At the GGA-PBEsol level, La3O (space group No. 182) shows a density of states within about 0.2 eV of the Fermi level of 1.200 states/eV per atom, a shear modulus (Hill average) of 18.70 GPa, a Young's modulus (Hill average) of 49.92 GPa, an elastic constant C11 of 73.56 GPa, an elastic constant C12 of 39.71 GPa and an elastic constant C13 of 37.53 GPa.
According to r2SCAN meta-GGA, BaC2CoO6 (space group No. 166) has a density of states within about 0.2 eV of the Fermi level of 0.453 states/eV per atom, a spin polarisation near the Fermi level of -100 % and a largest spin moment on one atom of 2.641 μB.
According to mBEEF, Ir3MnSc2 (space group No. 164) has a density of states within about 0.2 eV of the Fermi level of 0.356 states/eV per atom, a spin polarisation near the Fermi level of 39.18 % and a largest spin moment on one atom of 4.049 μB.
At the r2SCAN meta-GGA level, AsNiZr (space group No. 63) shows a density of states within about 0.2 eV of the Fermi level of 0.720 states/eV per atom.
At the GGA-PBEsol level, MAX-phase CGaTi2 ((11-20) in-plane biaxial strain of -3%) shows a density of states within about 0.2 eV of the Fermi level of 0.340 states/eV per atom, an energy relative to the unstrained cell of 29.49 meV/atom and a mean in-plane stress, positive in tension of -11.35 GPa.
According to SCAN+rVV10, CoZn (space group No. 59) (remark: doubtful: it relaxed to a cell whose proportions differ from the given one's by over 8%) has a density of states within about 0.2 eV of the Fermi level of 0.480 states/eV per atom, a mean Fermi velocity of 4.561 10⁵ m/s, a spin polarisation near the Fermi level of -22.58 % and a largest spin moment on one atom of 1.482 μB.
At the LAK level, Hf2PSiTe2 (space group No. 115) shows a density of states within about 0.2 eV of the Fermi level of 0.189 states/eV per atom.
At the AM05+SOC level, AgAu2Sn (space group No. 123) shows a density of states within about 0.2 eV of the Fermi level of 0.285 states/eV per atom.